First-principles data

When AlWTiC (space group P-6m2, no. 187) is calculated with DFT (PBEsol), the N(E) within ~0.2 eV of EF is 0.529 states/eV per atom, the Voigt–Reuss–Hill shear modulus is 127.2 GPa, the aggregate Young's modulus Y (VRH) is 311.2 GPa, the elastic constant C11 is 353.6 GPa, the elastic constant C12 is 93.05 GPa and the elastic constant C13 is 118.1 GPa.

We ran DFT (PBE) on Cu and found that its N(E) within ~0.2 eV of EF is 0.298 states/eV per atom, its mean carrier speed at the Fermi energy is 10.90 10⁵ m/s, its directionally averaged bare plasma frequency is 9.088 eV and its ρ × λ (directional average) is 6.527 10⁻¹⁶ Ω m². Experimentally, it has a plasma energy of 8.4 eV (300 K, infrared Drude fit).

We ran DFT (PBE) on Sr (space group Im-3m) and found that its N(E) within ~0.2 eV of EF is 1.145 states/eV per atom and its mean carrier speed at the Fermi energy is 2.880 10⁵ m/s.

We ran DFT (PBE) on Ir (external pressure of 4 GPa) and found that its N(E) within ~0.2 eV of EF is 0.954 states/eV per atom and its mean carrier speed at the Fermi energy is 7.661 10⁵ m/s.

We ran DFT (PBEsol) on CdI2-type PdTe2 and found that its N(E) within ~0.2 eV of EF is 0.479 states/eV per atom, its mean carrier speed at the Fermi energy is 6.689 10⁵ m/s, its Voigt–Reuss–Hill shear modulus is 30.89 GPa, its aggregate Young's modulus Y (VRH) is 80.71 GPa, its elastic constant C11 is 128.8 GPa and its elastic constant C12 is 54.16 GPa.

We ran DFT-LDA on SnCdSeTe (space group P3m1, no. 156) (lattice parameters set to CdZnSeTe values) and found that its N(E) within ~0.2 eV of EF is 0.220 states/eV per atom and its mean carrier speed at the Fermi energy is 5.761 10⁵ m/s.

When rutile-type IrO2 (external pressure of 3 GPa) is calculated with r2SCAN meta-GGA, the N(E) within ~0.2 eV of EF is 0.465 states/eV per atom, the directionally averaged bare plasma frequency is 3.961 eV, the bare in-plane plasma frequency ωp,ab is 4.292 eV, the bare c-axis plasma frequency ωp,c is 3.197 eV, the ρ × λ (directional average) is 11.87 10⁻¹⁶ Ω m² and the (ρλ)_ab is 10.53 10⁻¹⁶ Ω m².

When SnPd2Y (space group Fm-3m, no. 225) is calculated with revTPSS, the N(E) within ~0.2 eV of EF is 0.496 states/eV per atom and the mean carrier speed at the Fermi energy is 5.067 10⁵ m/s.

We ran r2SCAN meta-GGA on Ru2RhTa (space group P4/mmm, no. 123) and found that its N(E) within ~0.2 eV of EF is 0.919 states/eV per atom, its mean carrier speed at the Fermi energy is 4.853 10⁵ m/s, its Voigt–Reuss–Hill shear modulus is 146.6 GPa, its aggregate Young's modulus Y (VRH) is 377.3 GPa, its elastic constant C11 is 418.7 GPa and its elastic constant C12 is 235.1 GPa.

When L12 ScAl3 (space group Pm-3m) (at 5 GPa) is calculated with DFT-LDA, the N(E) within ~0.2 eV of EF is 0.294 states/eV per atom and the mean carrier speed at the Fermi energy is 7.933 10⁵ m/s.

We ran DFT (PBE) on Al6Ru (space group R-3, no. 148) and found that its N(E) within ~0.2 eV of EF is 0.263 states/eV per atom.

We ran DFT (PBE) on B2 ScRu (space group Pm-3m) (-0.5% biaxial strain in the (001) plane) and found that its N(E) within ~0.2 eV of EF is 0.934 states/eV per atom, its mean carrier speed at the Fermi energy is 5.157 10⁵ m/s, its strain energy is 0.630 meV atom⁻¹ and its half-trace of the in-plane stress tensor (compression negative) is -1.289 GPa.